Simulation summary

r2SCAN run on 4H-SiC (P6_3mc), substitutional Be impurity at the C site, C k-site, spin moment 0 μB at q = +2, 1 μB at q = +1, not the ground-state structure at q = +1 but a metastable one (remark: it has rearranged away from the named sites; one charge is never the lowest (negative U); such energies were too low in their lab check) finished: vertical emission energy for radiative electron capture at charge state +2 = 1.12 eV, vertical optical transition energy for electron ionization at q = +1 = 2.10 eV, E_em for hole capture at q = +1 (vertical, if radiative) = 0.51 eV, vertical photoionisation energy for hole release from charge state +2 = 1.49 eV
HSE06 run on monoclinic HfO2 (P21/c), Ru on Hf's site, net spin 2 μB at charge 0 and 1 μB at charge -1 (remark: the host also self-traps holes; such energies were too low in their lab check) finished: E_em for hole capture at q = -1 (vertical, if radiative) = 1.92 eV, vertical photoionisation energy for hole release from charge state 0 = 3.62 eV
HISS run on Si, Pd-H pair (Pd_Si–H_i), total magnetic moment 1 μB for q = 0 and 0 μB for q = -1 (remark: the spin is unsure; a lower electronic state was found; such values missed their lab check) finished: vertical emission energy for radiative electron capture at charge state 0 = 0.19 eV, vertical optical transition energy for electron ionization at q = -1 = 0.62 eV, E_em for hole capture at q = -1 (vertical, if radiative) = 0.80 eV, vertical photoionisation energy for hole release from charge state 0 = 1.23 eV
HISS run on monoclinic ZrO2, substitutional Te impurity at the O site, 4-fold Zr-coordinated O site, mean distance 2.21 Å, total magnetic moment 1 μB for q = +3 and 0 μB for q = +2, metastable configuration for q = +2 (remark: it has rearranged away from the named sites; one charge is never the lowest (negative U); such values missed their lab check) finished: vertical emission energy for radiative electron capture at charge state +3 = 1.73 eV, vertical optical transition energy for electron ionization at q = +2 = 4.40 eV